HSE06 gives MgAu2O4 in C2/c a calculated largest energy gap near the Fermi level of 2.952 eV and a calculated gap between the highest occupied and lowest unoccupied levels of 2.952 eV.
r2SCAN+D4 gives the Va(Se)⁰ defect in Cs₂SeF₂Cl₄ in I4/mmm (36-atom supercell) a calculated largest energy gap near the Fermi level of 2.342 eV and a calculated gap between the highest occupied and lowest unoccupied levels of 0.000 eV.
HSE06 predicts that the In(Al) defect (site 1 of 2) in Ga₃Al₄P₇ in Imm2 (1 out of 8) has a calculated largest energy gap near the Fermi level of 2.287 eV and a calculated gap between the highest occupied and lowest unoccupied levels of 2.287 eV.
HSE06+D3(BJ) predicts that the F(O) defect (2-fold site) in ZnP₂O₄H₄ in Pmma (1 out of 16) has a calculated largest energy gap near the Fermi level of 4.761 eV and a calculated gap between the highest occupied and lowest unoccupied levels of 0.000 eV.
DD-r2SCANH predicts that the Re(Fe) defect in LiLa₂FeO₆ in R3̄ (1 out of 4) (remark: not the ground state; doubtful) has a calculated largest energy gap near the Fermi level of 1.075 eV and a calculated gap between the highest occupied and lowest unoccupied levels of 1.075 eV.
CAM-B3LYP predicts that the Ru(Nb) defect in potassium niobium oxide in P4mm (1 out of 8) has a calculated largest energy gap near the Fermi level of 5.088 eV, a calculated gap between the highest occupied and lowest unoccupied levels of 5.088 eV and a total magnetic moment per cell of 3 μB.
r2SCAN predicts that the Al(In)⁰ defect (site 1 of 2) in InGa₂AlP₄ in Amm2 (32-atom supercell) has a calculated largest energy gap near the Fermi level of 1.747 eV and a calculated gap between the highest occupied and lowest unoccupied levels of 1.747 eV.
RS-DDH gives the Va(Te)⁰ defect in TeOSe in P2₁/m (24-atom supercell) a calculated largest energy gap near the Fermi level of 1.252 eV and a calculated gap between the highest occupied and lowest unoccupied levels of 1.252 eV.
PBE0-1/3 gives the S(Br) defect (2-fold site) in cesium tribromide in R3̄m (1 out of 24) (remark: doubtful) a calculated largest energy gap near the Fermi level of 2.965 eV and a calculated gap between the highest occupied and lowest unoccupied levels of 2.965 eV.
PBEsol+D3(BJ) predicts that the Si(As) defect (6-fold site) in a sheet of arsenic selenide (25% Si-doped) has a calculated largest energy gap near the Fermi level of 0.326 eV and a calculated gap between the highest occupied and lowest unoccupied levels of 0.000 eV.
r2SCAN predicts that the Cuᵢ⁰ defect in RaCoO₆At in P312 (27-atom supercell) has a calculated largest energy gap near the Fermi level of 0.539 eV and a calculated gap between the highest occupied and lowest unoccupied levels of 0.000 eV.
LDA gives the Va(Se)⁰ defect (site 1 of 2) in Ba₃SSe₂ in C2/c (36-atom supercell) (remark: doubtful: a missing or small moment may come from starting with too little spin, or none) a calculated largest energy gap near the Fermi level of 1.898 eV.